Calculations on the reaction Hf(acac)2* + F* + Hacac(g) → Hf(acac)3* + HF(g) at a top Hf atom (originally bonded to 5 F and 1 O) on non-crystalline HfO₂ with 6.7 F atoms per square nanometre (1.19 nm² cell) with rev-vdW-DF2//r²SCAN+rVV10 (remark: not checked against measurements; a state may be metastable; crowded by its periodic images; one patch of a glass that a learned potential made; the surface is metastable, as it has a lower form) yield a ΔE_uptake of the ligand of 0.04 eV.